DFT results

Crystal; System; Functional; Remark; Ionization potential [eV]
Sn3SSe5; P substituting for Se (site 4 of 5) in a sheet, 1 in 15; HSE06 hybrid DFT; doubtful; 6.38
InGa2Al3Te6; neutral missing gallium atom in a sheet, cell size N_atoms = 36; DFT (PBE); doubtful; 5.22